First-principles data

Compound, Symmetry, System, Functional, Remark, Result
chromium dinitride (CrN2), "P6_3/mmc, #194", "(10-11) face, ISPIN = 1", DFT-r2SCAN, may be polar, E_surf 2.79 J m⁻²
Ge2Pt5Rh, "I422, #97", -, DFT-r2SCAN, -, mass density 16.93 g/cm3; formation energy with respect to competing phases 49 meV per atom; E_coh 5.50 eV/atom; density of states at the Fermi level 0.71 per eV per atom
Cd2O12PdPtSm4, "P-1, #2", -, DFT-r2SCAN, -, V/N 12.9 Å3/atom
Cs2Mo3Re3Sb3Se3, "P-6, #174", -, r²SCAN+rVV10, -, G-modulus 17 GPa; elastic modulus (E) 44 GPa
BaAc2O4, I-42d, -, DFT-r2SCAN, -, V/N 17.6 Å3/atom
(210)-oriented Al7As3P2S3 surface, "Pmc2_1, #26", -, r²SCAN+rVV10, perhaps lowered by a distortion, E_surf 0.81 J m⁻²
(20-1)-oriented La4O9Y2 surface, "C2/m, #12", -, DFT-r2SCAN, -, ionization potential (semilocal DFT) 5.95 eV; semilocal electron affinity χ = E_vac − EC 2.05 eV
ThTe2, Pnma, -, r²SCAN+D4, -, G-modulus 25 GPa; elastic modulus (E) 66 GPa
ordered MgTe0.25Se0.75, "R3m, #160", -, DFT-HSE06, -, "theoretical smallest direct band-gap energy Eg,dir 2.46 eV; theoretical Eg (with SOC) 2.16 eV"
SnTe17Zr9, "P3m1, #156", -, DFT-r2SCAN, -, V/N 31.6 Å3/atom
Ni2P3Si, "P2_1, #4", -, DFT-r2SCAN, -, mass density 4.82 g/cm3; formation energy with respect to competing phases 136 meV per atom; E_coh 4.31 eV/atom; density of states at the Fermi level 0.24 per eV per atom
CsGa4PtSn2, "P4/mmm, #123", -, DFT-r2SCAN, -, net magnetic moment μ 0.00 μB per atom